Calculated properties

## P vacancy near the Al2O3/InP(001) (In-terminated) interface, 4.9 Å into the InP from interface 2, the lower cation-terminated (001) face of InP against Al2O3, at a site bonded to 4 In
HSE06 results
remark: one site in one model; a metastable level; this method missed its lab check; includes rebonding
vertical transition level relative to the valence band maximum of InP, q = 0 → -1: 1.48 eV
Franck-Condon relaxation energy in charge state -1 after the vertical transition from 0: 0.52 eV
vertical transition level relative to the valence band maximum of InP, q = -1 → 0: 0.43 eV
Franck-Condon relaxation energy in charge state 0 after the vertical transition from -1: 0.52 eV
ΔQ (0/-1): 13.1 amu^½ Å